Calculated properties

[r2SCAN meta-GGA] CuNiPd6 (P4/mmm), iridium incorporated on the nickel sublattice, 1 in 4: density of states within about 0.4 eV of the Fermi energy = 1.079 states/eV per atom, electron spin polarization in an energy window around EF = -34.04 %, total magnetic moment per cell = 10.75 μB, largest on-site spin moment = 1.140 μB
[DFT-LDA] WTa3Ca3N7Cl (Cm), close pair: density of states within about 0.4 eV of the Fermi energy = 0.350 states/eV per atom
[r²SCAN+D3(BJ)] BaCa2La3Ge3Sn3 (C2): density of states within about 0.4 eV of the Fermi energy = 0.615 states/eV per atom, excess enthalpy over a mechanical mixture of Amm2 CaLaGeSn and Amm2 BaLaGeSn = 13.73 meV atom⁻¹
[HISS] Mg3ZrAu2 (Pmc21), neutral Mg vacancy (next to 5 Au and 8 Mg), 24-atom cell: density of states within about 0.4 eV of the Fermi energy = 0.414 states/eV per atom